DFT results

r2SCAN+D3(BJ) predicts that Bi substituting for S (site 7 of 7) in W4S7Se in P3m1 (1 in 21) has a lattice constant a of 3.189 Å, a lattice constant c of 25.45 Å, a mean distance from the doped site to its 3 nearest neighbours of 2.886 Å and a change in volume per atom of 2.245 %.